Calculated properties

F₆HgNaRb (P312), neutral F monovacancy, calculated in a cell of 27 atoms / HSE06 hybrid DFT (remark: doubtful: the average over energy may be far from the value at the Fermi level itself, and can even change the other way) / density of states within about 0.4 eV of the Fermi level: 0.315 states/eV per atom
Cu₂La₂O₅ (Pbam), Se on the Cu site, 1 of 8 replaced / r²SCAN+SOC / density of states within about 0.4 eV of the Fermi level: 0.189 states/eV per atom
YCu2As2 (P-3m1), neutral Y vacancy, 30-atom cell / HSE06 hybrid DFT / density of states within about 0.4 eV of the Fermi level: 0.416 states/eV per atom
LaCo (R-3m), Ni substituting for Co, 1 in 14 / MS-PBEl / density of states within about 0.4 eV of the Fermi level: 1.343 states/eV per atom
D019 Co₃Mo, Sb on the Co site, 1 of 18 replaced / DFT (PBEsol) / density of states within about 0.4 eV of the Fermi level: 1.042 states/eV per atom / net spin moment of the cell: 0.001 μB / largest spin moment on one atom: 0.000 μB
Al₃Ge₂Mg₃Pd (P6̄2m), As on the Ge site, dopant: As, 25% / optB88-vdW / density of states within about 0.4 eV of the Fermi level: 0.235 states/eV per atom
Fe₂MnNi₅Pt₂ (P4mm), Ga on the Ni site (site 5 of 5), dopant: Ga, 5% / r2SCAN meta-GGA / density of states within about 0.4 eV of the Fermi level: 0.824 states/eV per atom / spin polarisation near the Fermi level: -53.30 % / net spin moment of the cell: 53.05 μB / largest spin moment on one atom: 3.600 μB
luzonite (AsCu₃S₄), Sb on the S site, 1 of 16 replaced / HSE06 hybrid DFT / density of states within about 0.4 eV of the Fermi level: 0.084 states/eV per atom
CuNi2TeO6 (R3), Bi substituting for Cu, 1 in 4 / r²SCAN+rVV10 (remark: doubtful: the cells may differ in a second way, such as a distortion that only some of them made, so their differences needn't come from the stated change) / density of states within about 0.4 eV of the Fermi level: 0.113 states/eV per atom
Mo₃S₆Se₂V (P3m1), neutral vanadium on the S site (site 6 of 6), calculated in a cell of 36 atoms / r²SCAN+D3(BJ) / density of states within about 0.4 eV of the Fermi level: 0.330 states/eV per atom / spin polarisation near the Fermi level: -5.68 % / net spin moment of the cell: 7.174 μB / largest spin moment on one atom: 2.774 μB
Al₂Ta (Pnma) / r2SCAN meta-GGA / density of states within about 0.4 eV of the Fermi level: 0.369 states/eV per atom
MoSi2-type AlAu₂ (I4/mmm), In on the Al site, 1 of 9 replaced / HSE12 / density of states within about 0.4 eV of the Fermi level: 0.203 states/eV per atom
C₃Nb₃Zr (R3m), neutral Nb monovacancy (site 3 of 3), calculated in a cell of 28 atoms / r²SCAN-L / density of states within about 0.4 eV of the Fermi level: 0.524 states/eV per atom
fct CoPt, In on the Pt site, dopant: In, 6.25% / r2SCAN meta-GGA / density of states within about 0.4 eV of the Fermi level: 0.796 states/eV per atom / spin polarisation near the Fermi level: -64.48 % / net spin moment of the cell: 38.26 μB / largest spin moment on one atom: 2.175 μB
Sr2PtNSb (P4/mmm), Sn substituting for Sb, 1 in 6 / r2SCAN meta-GGA / density of states within about 0.4 eV of the Fermi level: 0.291 states/eV per atom
HfOSc₃ (Cm) / DFT (PBEsol) / density of states within about 0.4 eV of the Fermi level: 1.026 states/eV per atom / shear modulus (Hill average): 53.80 GPa / Young's modulus (Hill average): 135.6 GPa / highest zone-centre vibration of the computed cell: 472.1 cm⁻¹ / Poisson's ratio (Hill average): 0.261 / longitudinal speed of sound in a polycrystal: 5.262 km/s
Mg2Ir5GaB2 (P4/mbm) / DFT-LDA / density of states within about 0.4 eV of the Fermi level: 0.311 states/eV per atom
CaFeRuSiP (Imm2) / DFT (PBEsol) / density of states within about 0.4 eV of the Fermi level: 0.660 states/eV per atom / energy of mixing from CaFe2SiP and CaRu2SiP in the I4mm structure: 27.51 meV/atom
BaPt2Cu3 (P6/mmm) / DFT (PBEsol) / density of states within about 0.4 eV of the Fermi level: 0.421 states/eV per atom / shear modulus (Hill average): 46.90 GPa / Young's modulus (Hill average): 124.3 GPa / elastic constant C11: 152.6 GPa / elastic constant C12: 83.16 GPa / elastic constant C13: 96.85 GPa
Fe5CoNi4 (P4/mmm), Li substituting for Ni (site 2 of 2), 12.5% Li / DFT (PBEsol) / density of states within about 0.4 eV of the Fermi level: 1.008 states/eV per atom / spin polarisation near the Fermi level: -25.20 % / net spin moment of the cell: 32.32 μB / largest spin moment on one atom: 2.581 μB
β-CNb₂, Zr on the Nb site, 1 of 18 replaced / DFT-LDA / density of states within about 0.4 eV of the Fermi level: 0.551 states/eV per atom
Au (Fm3̄m), substitutional Ge dopant, 1 of 27 replaced / LDA (VWN) (remark: doubtful) / density of states within about 0.4 eV of the Fermi level: 0.286 states/eV per atom
rock-salt TiC (Fm-3m) / WC / density of states within about 0.4 eV of the Fermi level: 0.162 states/eV per atom
MnS₆TiZr₂ (R3), Cd on the Mn site, 1 of 4 replaced / r2SCAN meta-GGA (remark: doubtful) / density of states within about 0.4 eV of the Fermi level: 0.370 states/eV per atom / spin polarisation near the Fermi level: -41.40 % / net spin moment of the cell: 7.238 μB / largest spin moment on one atom: 4.094 μB
TaFePt2 (P4/mmm), Mo substituting for Fe, 1 in 8 / DFT (PBEsol) / density of states within about 0.4 eV of the Fermi level: 0.624 states/eV per atom / spin polarisation near the Fermi level: -45.89 % / net spin moment of the cell: 9.11 μB / largest spin moment on one atom: 1.806 μB
Ba₂FeNbO₆ (P4/mmm), neutral Fe monovacancy, calculated in a cell of 40 atoms / DFT (PBEsol) (remark: not the ground state) / density of states within about 0.4 eV of the Fermi level: 0.100 states/eV per atom / spin polarisation near the Fermi level: -53.43 % / net spin moment of the cell: 9.994 μB / largest spin moment on one atom: 2.675 μB
Sc6Al2N (Fm-3m), Ga substituting for Al, 1 in 8 / r2SCAN meta-GGA / density of states within about 0.4 eV of the Fermi level: 0.826 states/eV per atom
InPtZr (F4̄3m), neutral Pt monovacancy, calculated in a cell of 24 atoms / r2SCAN meta-GGA / density of states within about 0.4 eV of the Fermi level: 1.001 states/eV per atom
HfSbTi (P4/nmm), Bi on the Sb site, 1 of 8 replaced / HSE06 hybrid DFT / density of states within about 0.4 eV of the Fermi level: 0.461 states/eV per atom
L12 Fe3Pt (Pm-3m), Cd substituting for Pt, 1 in 8 / r2SCAN meta-GGA / density of states within about 0.4 eV of the Fermi level: 0.823 states/eV per atom / spin polarisation near the Fermi level: -71.95 % / net spin moment of the cell: 71.42 μB / largest spin moment on one atom: 2.937 μB
C₂S₃SeY₈ (C2/m) / DFT (PBEsol) / density of states within about 0.4 eV of the Fermi level: 0.546 states/eV per atom / energy of mixing from Y4CS2 and Y4CSe2 in the Cmmm structure: 3.636 meV/atom
CaMgY₂ (P4mm) / HSE06 hybrid DFT / density of states within about 0.4 eV of the Fermi level: 1.144 states/eV per atom